When tetragonal KGaSe₂ (space group I-42d, no. 122) is calculated with DFT-LDA, the cell volume per atom is 27.0 A^3/atom.